Computed values

compound  space group  theory  remark  result
BiLuSi₂O₇  C2, no. 5  MACE-MPA-0 (machine-learned potential)  -  lowest ω_opt(Γ) (< 0 if imaginary) 66.66 cm⁻¹
OsN₃O₃Br  P6₃mc, no. 186  EV93  doubtful  harmonic average of the effective mass of holes over crystal directions 3.499 m₀